With rev-vdW-DF2//r2SCAN+rVV10, we obtain for the removal of one surface atom as NH3(g) on H/ZrN(100) with 4.8 H atoms nm⁻² adsorbed on the originally clean surface (0.84 nm² cell) (remark: not checked against measurements; a rebuilt layer, which a real surface needn't reach; an upper bound) a lowest removal energy found among the sites, with any ligands supplied by the surface of 2.78 eV. With PBEsol on HSE06 geometries, we obtain for the magnesium–calcium complex (Mg(Al)–Ca(Al)) in 2H-aluminum nitride (charge -1, spin 1/2, about Cs symmetry, nucleus: Al with 4 N at 1.87 to 1.90 Å, 4.5 Å from the atom with the most spin, mean of 2 alike) a ²⁷Al CQ of 2.24 MHz and a spin-up minus spin-down electron count in the atom's Voronoi cell of 0.005 electrons. Calculations on the band of the antisymmetric deformation of CH3 bonded to Si (6 modes per cell) at the reacting site after the step O-H* + SiMe3(NMe2) → O-SiMe3* + HNMe2 on hydroxylated (0001) surface of hexagonal La2O3 with 10.0 OH groups per square nanometer (1.2 nm² cell) with r2SCAN+rVV10 (remark: such values missed their lab check in r2SCAN+rVV10; one of several forms of this termination; the product may have lower forms) yield a lowest harmonic frequency in the band of 1430 cm^-1 and a maximum harmonic wavenumber among the band's modes of 1456 cm^-1. With RPBE ΔSCF on r2SCAN+rVV10 geometries, we obtain for a Cl atom (bonded to Ta, and to 2 Mo of the surface; one of 2 alike) of intact adsorbed TaCl5 on clean (110) surface of molybdenum (coverage 0.89 per nm²) (remark: not checked against measurements; at best metastable, as a reacted form is lower) a ΔEB(Cl 2p3/2) + Φ(adsorbate-free surface), relative to the average over 5 Cl bonded to Ta in gaseous TaCl5 of -2.22 eV. With r2SCAN+rVV10, we obtain for the etch step COF2(g) → COF (on 1 As) + F (on 1 Ga) (COF2 breaking its C-F bond) on adsorbate-free GaAs(110) (1.35 nm² cell) (remark: not checked against measurements) an adsorption energy E_ads before reaction (negative = exothermic) of -0.50 eV and a ΔE (separated reactants → product) of -0.96 eV. Calculations on a C atom (bonded to 4 Si at 1.81 to 1.90 Å; 2.6 Å from the defect's centre; 4.0 Å into the 4H-SiC from the interface at the Si face (0001) of 4H-SiC) at interstitial H (charge +1; 2.0 Å into the 4H-SiC from the interface at the Si face (0001) of 4H-SiC) in a stack of N-incorporated SiO2 on the polar surfaces of 4H-SiC with r2SCAN ΔSCF on HSE06 geometries (remark: atoms' shifts narrowly missed their lab check; one small model of the interface) yield a C 1s binding energy shift with respect to the same atom without the defect of 0.70 eV. Calculations on the lithium–hafnium complex (Li(Ga)–Hf(Ga)) in β-gallium oxide (charge +1, spin 1, on the Ga site with 4 O at a mean 1.84 Å and the Ga site with 6 O at a mean 2.00 Å, about C1 symmetry, nucleus: O with 1 Li at 1.94 Å and 2 Ga at 2.01 to 2.02 Å, with the most spin) with HSE06 hybrid DFT yield a ¹⁷O A-tensor eigenvalue of smallest magnitude of 42.3 MHz, a ¹⁷O HFC principal value Aii (second largest in magnitude) of 43.6 MHz, a principal component of A(¹⁷O) with the largest absolute value of -158 MHz and a core-polarization contribution to the ¹⁷O isotropic hyperfine coupling constant of 57.6 MHz. With transition-state theory on r2SCAN+rVV10, we obtain for the reaction PH3(g) + CH3* → PH2* + CH4(g) (exchange with a surface group; the molecule's H atom bonds to the surface group's C atom, and the rest of the molecule stays on the surface) at a surface In atom on otherwise bare InAs(110) (a neighbouring As bears H, 1.57 nm² cell) (remark: not checked against measurements) a log10 of the reaction rate per free site in s⁻¹ from the gas at 1 Torr and 400 °C of -0.3, a log10 of the reaction rate per free site in s⁻¹ from the gas at 1 Torr and 550 °C of 0.1, a log10 of the reaction rate per free site in s⁻¹ from the gas at 1 Torr and 700 °C of 0.4, a log10 k (s⁻¹) for barrier crossing from the adsorbed state, 400 °C of 4.5, a log10 k (s⁻¹) for barrier crossing from the adsorbed state, 550 °C of 5.8 and a log10 k (s⁻¹) for barrier crossing from the adsorbed state, 700 °C of 6.7. Calculations on the silicon–cadmium complex (Si(Ga)–Cd(Ga)) in wurtzite gallium nitride (charge 0, C1 symmetry, local vibrational mode: the 8th highest of 10 found about its light atoms, in a phonon gap) with r2SCAN meta-GGA (remark: its lab check passed, but had no case like this; the defect has a further local mode, which wasn't calculated) yield a harmonic vibrational frequency of 407 cm^-1 and a wavenumber ν̃ in the harmonic approximation (Si-30 replacing Si-28 on the defect's Si site) of 401 cm^-1. With HISS, we obtain for near-interface N_O plus H in an a-HfO2/a-InGa3Zn2O8 stack (0.6 Å into the amorphous InGa3Zn2O8 from interface 1) (remark: one site in one model; shallow levels aren't counted; the passivant doesn't stay bonded at the defect; includes a wider rearrangement of the stack; a more oxidized form may be more stable) a stable charge state at the VBM of amorphous InGa3Zn2O8 of 6 e and a most stable charge state when EF lies at the CBM of a-InGa3Zn2O8 of 0.00 e. With r2SCAN on r2SCAN+rVV10 geometries, we obtain for an I atom (bonded to Ti; one of 4 alike) of intact adsorbed TiI4 on (2×1)-reconstructed Si(100) surface with one Si–OH and one Si–H per dimer, all Si–OH on the same side of the row (coverage 0.85 per nm²) (remark: the surface is metastable, as it has a lower form) a Bader charge on I in the ground state of -0.45 e and a range (max − min) of I 3d5/2 shifts over like atoms in the initial-state approximation of 0.35 eV. With r2SCAN+rVV10 on rescaled rev-vdW-DF2 geometries, we obtain for Sc_Al in Al3Ta(110) (Al-terminated, top-plane site) (remark: the same calculation in rev-vdW-DF2 missed its lab check on pure metals) an E_f(Sc_Al) with respect to solid Sc and Al of 0.43 eV and an energy change on moving the impurity to this site from an equivalent site 5.3 Å below the surface of -0.76 eV. With r2SCAN meta-GGA, we obtain for an O atom (bonded to 3 In; 3.95 Å from the defect) at an O vacancy holding one H (charge -1; as H on metal; the missing O was bonded to 2 In and 1 Zn; nearest metals In at 1.4 Å, In at 2.0 Å, Zn at 3.1 Å, Zn at 3.2 Å and In at 3.7 Å) in indium zinc oxide (amorphous, 2 In per 1 Zn) (remark: not checked against measurements; a learned potential made the glass; metals trap two of the electrons, and in HSE06 such forms are almost never as stable as charge +1; includes a lasting rearrangement of the glass; without the cell's charged background, about 0.2 eV higher per unit of positive charge; with the core hole its sign may differ) an initial-state contribution to the O 1s binding energy shift from the average over O atoms in the defect-free film of 0.14 eV and an initial-state contribution to the O 1s binding energy shift, referenced to the same atom with no defect present of 0.13 eV. Calculations on acetylacetonate loss Ir(acac)(CO)2* → Ir(CO)2* + acac* over Ir(211) carrying a preadsorbed Al layer of 4.4 per nm² (1.82 nm² cell, acac: acetylacetonate) with rev-vdW-DF2 (remark: this method missed its lab check on clean surfaces' barriers; an adsorbed state may be short-lived; no saddle, as the path falls straight to the products) yield an energy of the highest point on the proposed path relative to the adsorbed reactant of 0.08 eV. Calculations on the hydrogen–magnesium complex (H(i)–Mg(Si)) in 4H-silicon carbide (on the quasi-cubic site of Si, net spin 2 μB at charge +1 and 1 μB at charge 0, in a metastable form at charge +1) with HSE06 + one-dimensional multiphonon theory (remark: near or past the s-wave limit, so it only shows fast capture; such values missed their lab check badly, and real capture can be far faster) yield a hole capture cross-section σp at room temperature via direct multiphonon emission, defect charge q = 0 before capture of 3.7e-14 cm², a hole capture cross-section σp at 150 K via direct multiphonon emission, defect charge q = 0 before capture of 5.6e-14 cm², a hole capture cross-section σp at 450 K via direct multiphonon emission, defect charge q = 0 before capture of 2.8e-14 cm², a nonradiative hole capture coefficient at room temperature, direct multiphonon emission, for a centre initially in charge state 0 of 3.4e-07 cm³/s and an activation energy of the hole capture cross section near 300 K for charge state 0 of -0.02 eV. With r2SCAN meta-GGA, we obtain for phosphorus diffusing interstitially in Al1 Os1 in #221 (at the highest saddle for diffusion in three dimensions, P next to 3 Al and 6 Os, host Al displaced off the lattice sites) a vibrational quantum of P for the lower of two modes orthogonal to the reaction coordinate (rigid host) of 59 meV and an energy ħω of the higher of the two P modes transverse to the diffusion path (frozen lattice) of 70 meV. With DD-PBE0 on HSE06 geometries, we obtain for the vacancy–fluorine complex (V(O)–F(O)) in cubic yttrium oxide (charge 0, spin 1/2, about C1 symmetry, nucleus: Y with 6 O at 2.24 to 2.36 Å, 3.76 Å from the atom with the most spin) (remark: hardly checked against measurements for such a metal; the orbital term is left out, and may be large; the isotropic part lacks core polarization) a ⁸⁹Y Fermi contact coupling a_iso of -11.7 MHz and an A_dip(⁸⁹Y) (A∥ = A_iso + 2A_dip) of -2.05 MHz. With r2SCAN + Landauer transport, we obtain for Si at the Σ13 (431)[-111] symmetric tilt grain boundary in bcc W (substituting for W, 0.98 solute atoms per nm²) (remark: this method missed its lab check on pure metals' clean boundaries; the functionals differ widely on the added resistance; may not be converged) an increase in resistance-area product over the clean boundary of 0.030 fΩ m², a Sharvin-corrected specific resistance of 1.51 fΩ m², a mean electron reflection probability of 55.4 % and a Landauer conductance per unit area of 0.3673 ×10¹⁵ S/m². With r2SCAN+rVV10, we obtain for interstitial O in monoclinic As2Se3 in P21/c (remark: the guest may have taken a host atom's site) an O–As nearest-neighbour bond length for charge +2 of 1.82 Å. Calculations on the GaF2 + GeH3F abstraction channel of the gas-phase GaF3 + GeH3 reaction with PBE0-D3(BJ)//ωB97X-D3(BJ) (remark: the same calculation in ωB97M-V missed its lab check on activation energies; the saddle lies below the separated products) yield an activation enthalpy ΔH‡ at 298 K for the doublet pathway from isolated reactants of -23.6 kJ mol⁻¹. Calculations on a Si dangling bond back-bonded to three O atoms near the SiO2/Si(110) interface (4.3 Å into the amorphous SiO2 from interface 2, total charge 0, reaction: Si• + NH3 → Si-NH2 + H) with r2SCAN+rVV10 + transition-state theory with a kT/h prefactor (remark: one path at one site in one model; the bonds that change differ from those named; not checked against measurements) yield a common logarithm of the zero-point-corrected back-reaction rate in s⁻¹ at 125 °C of 9.4 and a common logarithm of the zero-point-corrected back-reaction rate in s⁻¹ at 400 °C of 11.1. With HSE06 hybrid DFT, we obtain for cobalt incorporated on the zirconium sublattice (Co(Zr)) in HZO in #2 (an ordered alloy) (remark: less sure for a partly filled d or f shell; a charge may not be stable; the host's gap may be too narrow; this method missed its lab check) a (+/0) donor level above the valence band of 0.71 eV, a (+/0) donor level below the conduction band of 4.74 eV, a (0/-) acceptor level above the valence band of 0.72 eV and a (0/-) acceptor level below the conduction band of 4.73 eV. Calculations on adsorbed WO2F2 on tetragonal WSi2(112) (Si termination, 4.8 O/nm² preadsorbed) (1.24 nm² cell) with rev-vdW-DF2 (remark: the surface itself rearranges) yield a net atoms-in-molecules (AIM) charge of the adsorbate of -2.12 e, an adsorption-induced work function change of 0.18 eV and a harmonic ν_max of the adsorbate of 735 cm^-1. With r2SCAN molecular dynamics, we obtain for one impact of a neutral 35 eV Ar atom on bare TiN(100) (incident along the normal, aimed at a point 0.1 Å from the highest atom, which is N, on a line that passes 0.10 Å from N at the top and 0.10 Å from Ti 2.2 Å below the top, slab at 0 K, depths below the host's highest atom, negative above it) (remark: one trajectory, not a mean) a depth of the incident particle at 37.2 fs of -0.35 Å, a depth of the incident particle at 63.5 fs of -0.72 Å, a depth of the incident particle at 100.1 fs of -1.92 Å, a depth of the incident particle at 113.6 fs of -2.57 Å, a depth of the incident particle at 124.9 fs of -3.22 Å and a depth of the incident particle at 146.8 fs of -4.49 Å. With harmonic transition-state theory on r2SCAN+rVV10//rev-vdW-DF2, we obtain for the reaction Ru(dmbd)(CO)3* → Ru(CO)3* + dmbd* on Al-terminated RuAl(100) precovered with 16.1 H per nm² (1.61 nm² cell, dmbd: 2,3-dimethylbutadiene) (remark: the same calculation in rev-vdW-DF2 missed its lab check on clean surfaces' barriers; DFT didn't follow the whole path; may be too fast, as any rise to the separated fragments isn't counted) a log10 of the forward rate coefficient in s⁻¹ at 200 °C of 8.9, a log10 of the forward rate coefficient in s⁻¹ at 300 °C of 9.6, a log10 of the forward rate coefficient in s⁻¹ at 400 °C of 10.0 and a log₁₀ of the reaction probability per gas-surface collision at 300 °C, without blocking by the layer of 0.0. With rev-vdW-DF2//r2SCAN+rVV10, we obtain for the reaction Ni(C2H5)* + Cl* → NiCl(C2H5)(g) at the added Ni atom (originally bonded to 4 Cl) on NiCl2(10-14) slab with one more NiCl2 unit (1.44 nm² cell) (remark: not checked against measurements; another spin state is close in energy) a desorption energy (E_des) of the etch product of 1.69 eV. Calculations on an In atom (bonded to 5 O and 1 H; to 6 O without the defect; 2.12 Å from the defect) at an O vacancy with one H 3.1 Å away (charge -1; as H on metal; the missing O was bonded to 4 In; the metals nearest to the vacant site are In at 1.7 Å, In at 1.9 Å, In at 2.2 Å, In at 3.1 Å and In at 3.7 Å) in In-Ga-Zn oxide (amorphous, 10:1:1 metal atomic ratio) with r2SCAN meta-GGA (remark: such values missed their lab check, which had only other elements; a learned potential made the glass; it may ionize in a larger cell; metals trap two of the electrons, and in HSE06 such forms are almost never as stable as charge +1) yield a ¹¹⁵In C_Q of -153 MHz and an asymmetry parameter of the nuclear quadrupole interaction of 0.60. Calculations on the band of the antisymmetric Hf-O stretch of OH bonded to two Hf (mixed with the symmetric Hf-O stretch of OH bonded to two Hf; bend of OH bonded to two Hf; 4 modes per cell) on hydroxylated monoclinic HfO2(001) slab carrying 7.6 bridging OH groups per square nanometer (1.1 nm² cell) with HSE06-D3(BJ) (remark: not checked against measurements; less sure, as it couples to atoms that were held) yield an absolute IR intensity A per cell (E-field perpendicular to the surface) of 2.1 km/mol. Calculations on the reaction Zn-O + H2 → Zn-H + H-O of one molecule with one Zn-O bond in amorphous-phase Zn2SiO4 (at one 3.4 Å bond picked for a low transition state, with the attacked Zn bonded to 3 O, and the leaving O to 1 Si and 1 Zn at angles of 107° and 120° to the bond) with r2SCAN+rVV10 (remark: barely checked against measurements; a learned potential made the glass; other bonds change too; probably about 0.2 eV too low, to judge by coupled cluster on molecules; the search is unsure in glasses with a metal; reducing the cations instead may be far more favourable; the attacked bond doesn't fully break) yield an ETS − E(lowest state of the molecule beside the bond) of 0.10 eV. Calculations on Al_Ta at the 1/2⟨111⟩ edge dislocation in tantalum in #229 (Burgers vector 1/2⟨111⟩, line along ⟨112⟩, glide plane (110), one defect per 8.0 Å of line) with GGA-PBEsol yield a distance between Al and its closest neighboring atom in the bulk of 2.86 Å and a Löwdin charge of Al in the bulk of -0.57 e. With r2SCAN with a full core hole, we obtain for an O atom (neighbours Ga at 1.89 Å (which has 5 O), Zn at 2.04 Å (4 O), In at 2.19 Å (6 O), In at 2.32 Å (7 O)) in In-Ga-Zn oxide (amorphous, 1:2:1 metal atomic ratio) (defect-free, quenched sample 7, 1 eV broadening, energy scale calibrated to ZnO's measured peak) (remark: not checked against measurements; a learned potential made the glass) an O K-edge σ_abs at peak 1 of 4 of 1.07 Mb, an O K-edge XAS peak cross-section (peak 2 of 4) of 0.81 Mb, an O K-edge absorption cross section at the 3rd of 4 peaks of 0.47 Mb and a photoabsorption cross-section σ at O K-edge peak 4 of 4 of 0.39 Mb. Calculations on the band of the antisymmetric N-H stretch of NH2 bonded to two Ru (2 modes per cell) at the reacting site after the step N2H4 → NH2* + NH2* (N2H4 dissociates at its N-N bond) on clean (0001) surface of ruthenium (1.0 nm² cell) with rev-vdW-DF2 (remark: the product may have lower forms) yield an average bond length for the stretching mode of 1.027 Å.